Simulation summary

A C-on-As substitution in alpha-arsenic telluride (4i Wyckoff site, 3 Te neighbours, mean distance 2.67 Å) was studied in r2SCAN+rVV10, where its closest carbon–tellurium distance, charge state +1 equals 2.05 Å, its displacement of C from the lattice site in charge state +1 equals 0.90 Å, its closest carbon–tellurium distance, charge state 0 equals 2.08 Å, its displacement of C from the lattice site in charge state 0 equals 0.81 Å, its closest carbon–tellurium distance, charge state -1 equals 2.11 Å and its displacement of C from the lattice site in charge state -1 equals 0.70 Å.
Within HSE06, a C-on-Bi substitution in rhombohedral bismuth telluride is found to have a closest carbon–tellurium distance, charge state -1 of 2.17 Å and a displacement of C from the lattice site in charge state -1 of 0.85 Å.